Calculations on cubic V2MoFe [Fm-3m] (on the lattice of V2CrFe) with DFT (r2SCAN) (remark: doubtful) yield an average Fermi velocity of 2.887 10⁵ m/s.

Calculations on rhombohedral BaIrNiCu [R3m] (+0.8% biaxial strain in the (0001) plane) with HISS (remark: doubtful) yield an average Fermi velocity of 6.176 10⁵ m/s.

Calculations on CsCl-type MnPd (+1% biaxial strain in the (110) plane) with DFT (r2SCAN) (remark: not the ground state; doubtful) yield an average Fermi velocity of 5.514 10⁵ m/s.

Calculations on cubic Mg2CuSn [F-43m] with DFT (PBEsol) (remark: doubtful) yield an average Fermi velocity of 9.709 10⁵ m/s.

Calculations on L12 Ni3Ge [Pm-3m] with rVV10 yield an average Fermi velocity of 1.378 10⁵ m/s.

With hybrid DFT (HSE06), we obtain for CaZrIr2 [P4/mmm] (-3% biaxial strain in the (001) plane) (remark: doubtful) an average Fermi velocity of 8.206 10⁵ m/s.

Calculations on cubic Ca2PdRh [Fm-3m] (on the lattice of Ca2PdAu) with revTPSS (remark: doubtful) yield an average Fermi velocity of 6.698 10⁵ m/s.

With r2SCAN+D3(BJ), we obtain for rhombohedral BiSbAs2 [R3m] (remark: doubtful) an average Fermi velocity of 4.924 10⁵ m/s.

With DFT (r2SCAN), we obtain for cubic Rh2CuV [Fm-3m] (on the lattice of Rh2CuPb) an average Fermi velocity of 2.497 10⁵ m/s.

With DFT (r2SCAN), we obtain for tetragonal AgGaSn2 [P4/mmm] (remark: doubtful) an average Fermi velocity of 9.253 10⁵ m/s.

Calculations on tetragonal ScMgAu2 [P4/mmm] with DFT (r2SCAN) (remark: doubtful) yield an average Fermi velocity of 6.787 10⁵ m/s.

With AM05, we obtain for HfGe [P63/mmc] (started as wurtzite) (remark: doubtful) an average Fermi velocity of 4.925 10⁵ m/s.

With HSE06+D3(BJ), we obtain for rhombohedral Sr2GaAl [R3m] (remark: doubtful) an average Fermi velocity of 3.301 10⁵ m/s.

With vdW-DF-cx, we obtain for tetragonal Sn2CuIn [P4/mmm] (remark: doubtful) an average Fermi velocity of 10.12 10⁵ m/s.

Calculations on trigonal Sn2SiC [P3m1] (-1% uniaxial strain along [0001]) with DFT (PBEsol) (remark: doubtful) yield an average Fermi velocity of 3.641 10⁵ m/s.

Calculations on cubic PtAg3 [Pm-3m] (at 2 GPa) with SCAN yield an average Fermi velocity of 9.186 10⁵ m/s.

With WC, we obtain for trigonal PtCuSb2 [P-3m1] (on the lattice of NiCuSb2) (remark: doubtful) an average Fermi velocity of 8.231 10⁵ m/s.

Calculations on tetragonal Pt2CdGa [P4/mmm] with DFT-LDA (remark: doubtful) yield an average Fermi velocity of 8.809 10⁵ m/s.

Calculations on orthorhombic SnP3 [Pmm2] with WC (remark: doubtful) yield an average Fermi velocity of 5.997 10⁵ m/s.

Calculations on B19 VPt with TM yield an average Fermi velocity of 3.255 10⁵ m/s.

With WC, we obtain for tetragonal NiAu3 [P4/mmm] (remark: doubtful) an average Fermi velocity of 4.154 10⁵ m/s.

With DFT-LDA, we obtain for B2 RhIn an average Fermi velocity of 3.854 10⁵ m/s.

Calculations on CdZn2Ga [P4/mmm] with vdW-DF3-opt1 (remark: doubtful) yield an average Fermi velocity of 12.54 10⁵ m/s.

Calculations on trigonal Ti2N [P-3m1] (on the lattice of Hf2N) with DFT (PBEsol) yield an average Fermi velocity of 2.012 10⁵ m/s.